Simulation summary

SiC in P63mc, #186, glide by [0001] on the (10-10) slip plane, between atomic planes 1.78 Å apart by HSE06 on r2SCAN geometries (remark: not checked against measurements) => unstable stacking fault energy γ_usf with relaxation only normal to the slip plane 4913 mJ/m²
GaP in F-43m, #216, γ-line for a rigid shift of 1/2[110] on the (001) plane, between atomic planes 1.36 Å apart by LDA on r2SCAN geometries (remark: not checked against measurements) => unstable stacking fault energy γ_usf with relaxation only normal to the slip plane 2496 mJ/m²